{"formula": "InSn2Sb", "sg": "Pmmn", "case": "(010) face", "xc": "r2SCAN+rVV10", "surface energy [J/m²]": 0.68}
{"formula": "Cu3CdAs4", "sg": "I-42m", "case": "(301) surface", "xc": "r2SCAN+rVV10", "remark": "perhaps lowered by a distortion", "surface energy [J/m²]": 0.24}
{"formula": "MnTh2N4", "sg": "I4/mmm", "case": "(114) face", "xc": "GGA-PBEsol", "surface energy [J/m²]": 1.56}
{"formula": "TlAgCd2Te3", "sg": "P63/mmc", "case": "(11-28) surface", "xc": "r2SCAN+rVV10", "surface energy [J/m²]": 0.34}
{"formula": "chalcopyrite CdGeAs2", "sg": "I-42d", "case": "(100) face", "xc": "r2SCAN+rVV10", "surface energy [J/m²]": 0.80}
{"formula": "HfMnGe", "sg": "Pnma", "case": "(112) face", "xc": "r²SCAN", "surface energy [J/m²]": 1.78}
{"formula": "PdAu", "sg": "I41/amd", "case": "(213) face", "xc": "r²SCAN", "surface energy [J/m²]": 1.46}
{"formula": "KAgNiF6", "sg": "F-43m", "case": "(100) face", "xc": "r2SCAN+U", "remark": "may be polar", "surface energy [J/m²]": 0.46}
{"formula": "Hf2Si", "sg": "Fddd", "case": "(111) face", "xc": "r²SCAN", "surface energy [J/m²]": 2.52}
{"formula": "Co6PdPt", "sg": "Fm-3m", "case": "(211) face", "xc": "GGA-PBEsol", "surface energy [J/m²]": 2.56}
{"formula": "Zr2Nb4Mn7", "sg": "R-3m", "case": "(20-25) face, no spin", "xc": "GGA-PBEsol", "surface energy [J/m²]": 3.08}
{"formula": "K3NaCd2Bi2O", "sg": "Immm", "case": "(001) surface", "xc": "r²SCAN", "surface energy [J/m²]": 0.27}
{"formula": "NiO", "sg": "P63/mmc", "case": "(10-10) face", "xc": "r2SCAN+U", "surface energy [J/m²]": 1.50}
{"formula": "Ga2Sb2S", "sg": "P-6m2", "case": "(11-20) face", "xc": "r2SCAN+rVV10", "remark": "perhaps lowered by a distortion", "surface energy [J/m²]": 0.30}
{"formula": "BiVTcO6", "sg": "P1", "case": "(01-1) surface", "xc": "r²SCAN", "remark": "may be polar", "surface energy [J/m²]": 0.77}
{"formula": "full-Heusler Fe2VSi", "case": "(211) face", "xc": "r²SCAN", "surface energy [J/m²]": 2.72}
{"formula": "ScNi2Pd4", "sg": "Cmmm", "case": "(001) surface", "xc": "GGA-PBEsol", "surface energy [J/m²]": 2.01}
{"formula": "Ti4Cr2InGe", "sg": "P-4m2", "case": "(111) surface", "xc": "r²SCAN", "surface energy [J/m²]": 1.82}
{"formula": "GaGe2Te", "sg": "P-3m1", "case": "(0001) face", "xc": "r²SCAN", "surface energy [J/m²]": 0.03}
{"formula": "Ca3Zn2S5", "sg": "Pnma", "case": "(301) face", "xc": "r²SCAN", "surface energy [J/m²]": 0.90}
{"formula": "MoRe3C2", "sg": "P-6m2", "case": "(10-13) face", "xc": "r²SCAN", "surface energy [J/m²]": 3.74}
{"formula": "CsBiTe2", "sg": "R-3m", "case": "(10-14) face", "xc": "r2SCAN+rVV10", "surface energy [J/m²]": 0.26}
{"formula": "MnFeF5", "sg": "P21/c", "case": "(10-2) face", "xc": "r2SCAN+U", "surface energy [J/m²]": 0.43}
{"formula": "Li2HgSnSe4", "sg": "Pmn21", "case": "(120) face", "xc": "r2SCAN+rVV10", "surface energy [J/m²]": 0.32}